First-principles data

H/Si(110) surface, H-covered everywhere but the reaction site, reaction SnH3* → SnH* + H2(g) (elimination from an adsorbed fragment; the group's H leaves with one of its own H atoms) at two bonded surface atoms (Si-SnH3 and Si-H), 1.25 nm² surface cell / transition-state theory on HSE06-D3(BJ)//r²SCAN+rVV10 (remark: not checked against measurements; a higher saddle may lie on the way; the surface rearranged as it relaxed) / base-10 logarithm of the barrier-crossing rate constant in s⁻¹ at 400 °C: 3.2 / base-10 logarithm of the barrier-crossing rate constant in s⁻¹ at 600 °C: 5.6 / base-10 logarithm of the barrier-crossing rate constant in s⁻¹ at 800 °C: 7.0 / base-10 logarithm of the barrier-crossing rate constant in s⁻¹ at 1000 °C: 8.1